With HSE, we obtain for NbCsI₆ [R3̄m] an E_form of -0.9 eV per atom.
Calculations on HfMo2Si2C5 [R3m] with GGA-PBEsol yield an E_form of 0.2 eV per atom.
Calculations on Cu₃Ni [Pmmm] with r²SCAN yield an E_form of 0.0 eV per atom.
With LAK, we obtain for AuB [P-3m1] (remark: doubtful: it includes the strain energy of another functional's geometry) an E_form of 0.5 eV per atom.